{"formula": "zinc-blende InAs", "sg": "F-43m", "case": "Si on In's site, charge +1", "xc": "DFT-r2SCAN", "remark": "the host's gap nearly or wholly closes in this functional", "stretching force constant between Si and As (the 4 nearest As) [eV/Å²]": 5.2}